DFT results

PET-MAD-S 1.6 (machine-learned potential) predicts that the (100) facet of CaBaGe (Pnma) (12.7 Å slab) has a surface energy γ of 0.9 J m⁻².